With PET-OMat-S (machine-learned potential), we obtain for Ga6PSb2As3 [P1, No. 1] an energy of mixing from Ga6PAs5 and Ga6PSb5 in the C2 structure of 13.33 meV/atom.